With HSE06, we obtain for Sb3TeS in P2/m (1/1 SL) (remark: doubtful: it includes the strain energy of another functional's geometry) an enthalpy of formation of 0.0 eV/atom.

Calculations on the strontium cadmium indium silicide Sr4CdInSi2 in Pmm2 (1/1 SL) with revTPSS yield an enthalpy of formation of -0.4 eV/atom.

With HSE06, we obtain for LiYbAg2SbP in P-3m1 (2/2 SL) an enthalpy of formation of -0.5 eV/atom.

Calculations on PtSn4-type IrSn4 with GGA-PBEsol yield an enthalpy of formation of -0.3 eV/atom.

With TPSS, we obtain for ZrNbCN in Pmma (remark: doubtful: it includes the strain energy of another functional's geometry) an enthalpy of formation of -1.1 eV/atom.

With SevenNet-l3i5 (machine-learned potential), we obtain for CsAg2BrCl2 in Cmcm an enthalpy of formation of -1.0 eV/atom.

With PET-OMat-S+D3(BJ) (machine-learned potential), we obtain for full-Heusler Fe2TiGe in Fm-3m an enthalpy of formation of -0.6 eV/atom.

Calculations on the Mo-Ni-Cu-Pd compound MoNi3Cu2Pd2 in Pmm2 (1/1 SL) with MS1 (remark: doubtful: it includes the strain energy of another functional's geometry) yield an enthalpy of formation of 0.1 eV/atom.

With AM05, we obtain for ordered Ba0.5Sr0.5O2 in C2/m (1/1 SL) an enthalpy of formation of -2.0 eV/atom.

Calculations on the sodium silver cadmium selenide NaAgCdSe2 in P3m1 with WC yield an enthalpy of formation of -0.6 eV/atom.

Calculations on Pb2Hg2S3Se in R3m with r²SCAN yield an enthalpy of formation of -0.3 eV/atom.

With LDA, we obtain for ZrTiSiGe in Pmmm (1/1 SL) an enthalpy of formation of -0.6 eV/atom.